hafnium titanate (I41/amd, No. 141) by r2SCAN meta-GGA → mean atomic volume 12.1 Å³/atom
cesium gold iodide Cs4AuI3 (P4/mmm, No. 123), (110) surface plane, against: Si by HSE06, as a correction to r2SCAN+rVV10 → ionisation potential at the HSE06 level 4.87 eV, electron affinity χ calculated with HSE06 1.60 eV
Cd6 Sb2 Te4 Zn1 (P21/c, No. 14) by r2SCAN+rVV10 → net magnetic moment μ 0.00 μB/atom
H2 N2 Ta1 (R-3m, No. 166) by vdW-DF-cx → net magnetic moment μ 0.00 μB/atom
RbYTe4 (P4/nbm) by r2SCAN+rVV10 → mean atomic volume 35.2 Å³/atom
As1 B4 P3 (I-42m, No. 121) by r2SCAN+rVV10 → density 3.62 g cm⁻³, ΔE vs. competing phases 9 meV per atom, cohesion energy 5.26 eV/atom
Al1 F3 O3 Rb1 Ta1 (I212121, No. 24), interstitial He atom (He_i) by r2SCAN meta-GGA (remark: in a cell of 18 atoms) → Eb of one added He atom -0.25 eV, effective volume of one added helium atom 3.6 Å3
Zn15PdSn8O32 (Cmm2) by r2SCANh → mean atomic volume 11.6 Å³/atom
θ-copper dialuminide (I4/mcm, No. 140), elements: metals by r2SCAN meta-GGA → lowest antisite pair formation energy 1.19 eV
aluminum uranium molybdenum oxide Al3UMo4O20 (P-1, No. 2) by r2SCAN meta-GGA → formation energy -2.44 eV/atom
lanthanum copper zirconium oxide La7Cu16ZrO32 (P1, No. 1) by r2SCAN+U → computed Eg 0.18 eV
silver hexafluoroaluminate (C2/m, No. 12) by r2SCAN meta-GGA → incompressibility 71 GPa
magnesium zinc oxide MgZn5O6 (Cm, No. 8) by r2SCAN meta-GGA → mean atomic volume 11.8 Å³/atom
Al1 Co1 Ge1 O5 (P-1, No. 2) by r2SCAN meta-GGA → mean atomic volume 9.6 Å³/atom
Rh4Pd2Pt intermetallic (R-3m, No. 166) by DFT (PBEsol) → formation energy 0.02 eV/atom
Cu5V12O30 (P-1) by r2SCAN+U → incompressibility 106 GPa
magnesium titanium oxide Mg2TiO3 (P-6m2, No. 187) by r2SCANh → net magnetic moment μ 0.00 μB/atom
Li8Cd2As2Se3 (R-3m) by a fit to the RPA's screening (on r2SCAN's bands) → inverse screening length 1.14 Å⁻¹
Ca7MnTaW7O32 (P1) by r2SCAN+U+rVV10 (remark: the magnetic order is undecided) → maximum local magnetic moment 3.38 μ_B
tungsten aluminum boride W5Al2B4 (Immm, No. 71) by r2SCAN meta-GGA → density 13.33 g cm⁻³, ΔE vs. competing phases 25 meV per atom, cohesion energy 6.83 eV/atom, N(EF) 0.30 per eV per atom
Bi2ZnO4 (P42/mbc) by r2SCAN+rVV10 → density 8.22 g cm⁻³, cohesion energy 3.98 eV/atom
RbSiF5 (C2), (10-1) surface by r2SCAN+rVV10 → surface energy per unit area 0.14 J/m2
C5 Lu2 N10 Th1 (Pmmm, No. 47) by r2SCAN meta-GGA → formation energy -0.83 eV/atom
MoCrAl4 (F222) by r2SCAN meta-GGA → net magnetic moment μ 0.00 μB/atom